DFT results

With r2SCAN+rVV10, we obtain for Cmcm CrB(010) on Im-3m V(100) a W$_{sep}$ of 7.06 J/m^2, a d$_{min}$ (film–substrate) of 2.24 Å and a contact potential difference of 0.228 eV.
Calculations on silver gallium telluride (110) covered by dinickel boride (110) with r2SCAN+rVV10 (remark: this method failed a lab check: work of separation) yield a W$_{sep}$ of 2.24 J/m^2.
With r2SCAN+rVV10, we obtain for zinc selenide (110) covered by Ca$_3$Ti$_2$O$_7$(100), fit 2 a W$_{sep}$ of 0.715 J/m^2, a d$_{min}$ (film–substrate) of 2.02 Å and an interfacial dipole shift of -3.02 eV.
With r2SCAN+rVV10, we obtain for tantalum(110) deposited on beryllium oxide (10−10) (wurtzite type) (remark: this method failed a lab check: a work of adhesion's change between two substrates) a W$_{sep}$ of 1.05 J/m^2, a min(W$_{sep}$, 2γ_metal) of 1.05 J/m^2 and an equilibrium contact angle of 129 °.
With r2SCAN+rVV10, we obtain for copper indium diselenide (110) covered by lanthanum lutetium oxide (100) a W$_{sep}$ of 1.13 J/m^2, a d$_{min}$ (film–substrate) of 1.98 Å and an interfacial dipole shift of -1.10 eV.
Calculations on tellurium dioxide (110) covered by tin diselenide (0001) with r2SCAN+rVV10 yield a W$_{sep}$ of 0.195 J/m^2, a d$_{min}$ (film–substrate) of 3.42 Å and an interfacial dipole shift of 0.137 eV.
With r2SCAN+rVV10, we obtain for yttrium scandate (001) covered by sodium chloride (100), fit 2 a W$_{sep}$ of 0.591 J/m^2, a d$_{min}$ (film–substrate) of 2.30 Å and an interfacial dipole shift of -1.26 eV.
With r2SCAN+rVV10, we obtain for germanium monosulfide (100) covered by CoPt(101) (remark: this method failed a lab check: work of separation) a W$_{sep}$ of 1.41 J/m^2.